First-principles data

When the reaction SiHBr2* → SiHBr* + Br* on Si-terminated ZrSi2(021) (axes c < a < b) is calculated with r2SCAN+rVV10//rev-vdW-DF2 (remark: not checked against measurements), the Δ_rE for separately adsorbed species is -0.84 eV.

When t-phase HfO2 (space group P42/nmc) with 6.25 cation% Si (Hf30Si2O64 SQS supercell, one configuration, matched to the polar phase's (001) plane at -1% biaxial strain, own lowest-energy orientation) is calculated with r2SCAN+rVV10 (remark: the tetragonal cell is distorted, and is tetragonal only on average), the effective coordination number (ECN) of Si is 4.0, the average bond distance of Si to its bonded neighbors is 1.663 Å, the effective coordination number (ECN) of Hf is 6.4, the average bond distance of Hf to its bonded neighbors is 2.113 Å, the effective coordination number (ECN) of O is 3.0 and the average bond distance of O to its bonded neighbors is 2.058 Å.

We ran r2SCAN+rVV10 on MoO2Cl2 adsorbed on hydroxylated wurtzite ZnO(10-10), with 3.0 terminal OH, 3.0 bridging OH and 3.0 H2O per nm² (coverage 0.75 per nm², intact) (remark: at best metastable, as a reacted form is lower in r2SCAN+rVV10; a bond of the surface opens) and found that its energy cost of deforming the surface to its adsorbed geometry is 1.66 eV, its adsorbate preparation energy is 1.51 eV, its interaction energy between the distorted adsorbate and distorted surface is -4.53 eV, its nonlocal dispersion component of E_ads is -0.41 eV, its ΔZPE_ads is 0.02 eV and its highest adsorbate harmonic frequency is 1010 cm⁻¹.

When a dangling bond on a Ga atom back-bonded to two As and one O, near the interface between Al2O3 and GaAs(001) terminated by Ga (0.5 Å into the GaAs from interface 2, the lower cation-terminated (001) face of GaAs against Al2O3, Fermi level at the VBM of GaAs, against H2 molecules) is calculated with r2SCAN (remark: one site in one model; not checked against measurements), the formation energy starting from the H-saturated site, charge state q = +1 is 0.40 eV, the formation energy starting from the H-saturated site, charge state q = 0 is 0.94 eV and the formation energy starting from the H-saturated site, charge state q = -1 is 1.74 eV.